Calculated properties

1. AlInPSb in No. 11: PET-OMAD-S (machine-learned potential) cell volume per atom 22.4 Å³ per atom